Computed values

According to r2SCAN meta-GGA, monoclinic BiSrO3(010) surface has an IP of 5.20 eV.
According to r2SCAN+rVV10, Al2CuRh (Cmme, #67) has a modulus of rigidity of 104 GPa and a Young modulus of 262 GPa.
At the r2SCAN meta-GGA level, MoAgO3 (Pm-3m, #221) (remark: the magnetic order is undecided) shows a magnetic moment of 0.04 μ_B/atom.
According to HSE06 hybrid DFT, SnHfBa2O6 (Fm-3m, #225) has a theoretical minimum vertical gap between the valence and conduction bands of 5.96 eV and a theoretical Eg (with SOC) of 5.95 eV.
At the HSE06 hybrid DFT level, Ga6Pb5O14 (Cmc21, #36) shows a theoretical minimum vertical gap between the valence and conduction bands of 2.98 eV.
At the r2SCAN meta-GGA level, the (10-1) surface of Sr2ZnO3 (C2/c) shows a surface energy σ of 0.74 J/m².
According to DFT (PBEsol), Ba3NTe (Cmcm, #63) has a ΔHf of -0.98 eV/atom.
At the HSE06+D3 level, B15PN16 (C2, #5) shows a magnetic moment of 0.00 μ_B/atom.
At the r2SCAN+rVV10 level, Tl4Cu5Sc9S18 (P31m) shows a cell volume per atom of 21.5 Å³ per atom.
According to r2SCAN meta-GGA, Zr8Rh7Bi8 (P-42m) has a ΔHf of -0.76 eV/atom.
At the r2SCAN meta-GGA level, Al4GeO8 (C2/m, #12) shows a magnetic moment of 0.00 μ_B/atom.
According to r2SCAN meta-GGA, Ir3Ge2 (Cmcm, #63) has a modulus of rigidity of 99 GPa and a Young modulus of 263 GPa.
According to r2SCAN meta-GGA, CaBi2Se4 (Imma) has a B0 of 41 GPa.
At the r2SCAN meta-GGA level, NaLiO (P63/mmc) shows a ρ of 2.46 g/cm^3, an E_compound − E_competing phases of 63 meV atom⁻¹ and a cohesive energy per atom of 3.44 eV/atom.
At the r2SCAN+U level, Ca8Mo7O28(BO3) (P1) shows a theoretical band gap Eg of 1.47 eV.
At the r2SCAN meta-GGA level, Cu2LiPS4(110) surface (Pmn21, #31) shows a surface energy σ of 0.27 J/m².
According to r2SCAN meta-GGA, Co2NiPt3 (Cmmm) has a modulus of rigidity of 104 GPa and a Young modulus of 272 GPa.
According to r2SCAN meta-GGA, MgNaAs (P4/nmm, #129) has a ΔHf of -0.79 eV/atom.
According to r2SCAN meta-GGA, a neutral O vacancy in MgTc2O8 (P-3m1) has a M_tot(with vacancy) − M_tot(pristine) of 0.00 μB.
According to B3LYP, AlZn7Cu16BiGe7S32 (P-42m, #111) has a cell volume per atom of 20.2 Å³ per atom.
At the r2SCAN+rVV10 level, Zr8Si7Te9 (P-4m2, #115) shows a ΔHf of -0.90 eV/atom.
According to r2SCAN meta-GGA, Al4PtMg7Cu4Se16 (P-4, #81) has a ρ of 4.36 g/cm^3, an E_compound − E_competing phases of 81 meV atom⁻¹ and a cohesive energy per atom of 3.72 eV/atom.
At the r2SCAN meta-GGA level, Co3FeLa4Si4 (P-42m, #111) shows a magnetic moment of 0.04 μ_B/atom.
According to r2SCAN meta-GGA, Hf3RbN4 (P-6m2, #187) has a modulus of rigidity of 97 GPa and a Young modulus of 243 GPa.
According to r2SCAN+U, VMnLiO4 (Cmcm, #63) has a ΔHf of -2.38 eV/atom.
According to r2SCAN meta-GGA, Au4BaRb2 (Immm, #71) has a ΔHf of -0.49 eV/atom.
According to the study of doping limits (r2SCAN, against HSE06's band edges), B3AsP2 (Cmc21) has a p-type pinning level E_pin − E_VBM of -1.22 eV and an n-type dopability limit below the conduction-band minimum (CBM) of -0.25 eV.
According to r2SCAN+rVV10, Sr6P3N (R-3, #148) has a magnetic moment of 0.00 μ_B/atom.
At the r2SCAN meta-GGA level, Mo6Se7 (R3, #146) shows a ρ of 6.28 g/cm^3, an E_compound − E_competing phases of 154 meV atom⁻¹, a cohesive energy per atom of 4.41 eV/atom and a DOS(EF) of 0.77 per eV per atom.
According to r2SCAN meta-GGA, GaY2Si (P21/m, #11) has a modulus of rigidity of 62 GPa and a Young modulus of 148 GPa.
According to r2SCAN+D4, SiSbH (P-3m1, #164) has a ΔHf of 0.14 eV/atom.
At the r2SCAN meta-GGA level, Mo6AcS8 (R-3, #148) shows a modulus of rigidity of 43 GPa and a Young modulus of 110 GPa.